Within r2SCAN+D3(BJ), indium niobate (Pnc2) ((001) in-plane biaxial strain of +2.4%, no out-of-plane cell relaxation) is found to have a lowest Γ-point phonon frequency excluding acoustic modes (imaginary reported as negative) of 120.0 cm-1, an average high-frequency dielectric constant of 4.878 and a n∞ (orientational average) of 2.208.
Within HISS+SOC, Sr₂CuInO₃Te (P4/nmm) is found to have a lowest Γ-point phonon frequency excluding acoustic modes (imaginary reported as negative) of -72.38 cm-1.